Calculated properties

Compound; Space group; Case; Functional; Result
AuScO2(10-10) surface; P6_3/mmc, no. 194; thickness t = 13.9 Å; MACE-MPA-0 (machine-learned potential); E_surf 0.8 J m⁻²
WMo2(0001) surface; P-3m1, no. 164; thickness t = 5.4 Å; r²SCAN+rVV10; E_vac − EF 4.1 eV